Simulation summary

According to r2SCAN meta-GGA, the $\mathrm{v_{P}}$-$\mathrm{C_{P}}$ complex in zincblende indium(III) phosphide (charge +2, Cs symmetry, local vibrational mode: the 3rd highest of 3, mainly a stretch of In-C) has a fractional contribution of the defect's carbon atom to the kinetic energy of the mode of 0.94, a modal KE fraction (In neighbour, 2.27 Å from defect C) of 0.03 and an angular deviation from ⟨111⟩ of the motion of the carbon atom in the defect of 12 degrees.

At the optB86b-vdW on r2SCAN geometries level, Sb dissolved in NbN (niobium mononitride) (space group P$\bar{6}$m2) (element-rich limits at μ$_{i}$ = μ$_{i}$(pure element) or where a vacancy formation energy reaches zero, other compounds neglected) (remark: not checked against measurements; this route is in doubt) shows a Q$_{int}$ (equilibrium, Nb-rich, from the most stable site) of 11.57 eV and a Q$_{int}$ (equilibrium, N-rich, from the most stable site) of 14.24 eV.